DFT results

Within r²SCAN, Cr incorporated on the Fe sublattice (site 2 of 3) in iron cobalt germanide (Fe$_{2}$Co$_{3}$Ge) (P$\bar{3}$m1, No. 164) (substituted fraction x = 1/12) is found to have a substitution energy of 0.3 eV.

Within r²SCAN, MnK$_{2}$GeF$_{6}$ (R$\bar{3}$, No. 148) is found to have a hole mass (harmonic mean over directions) of 0.805 m_e and a largest spin moment on one atom of 4.393 μB.